Within HSE06, ordered W0.5Mo0.5Se0.5Te1.5 (space group P-6m2) is found to have a computed direct band gap of 0.686 eV.
Zn2ScPN4 (space group I-4) (keeping the Zn2GaPN4 lattice) was studied in PBEsol, where its K0 equals 229 GPa.
MnPtPdCu (space group F-43m) was studied in PET-OMat-S (machine-learned potential) (remark: not the ground state), where its mean atomic volume equals 14.3 Å³ per atom.
H2V2O5 (space group C2/m) was studied in PBEsol, where its density of states within about 0.2 eV of the Fermi energy equals 0.294 states/eV per atom, its electron spin polarization in an energy window around EF equals 90.81 % and its largest on-site spin moment equals 0.994 μB.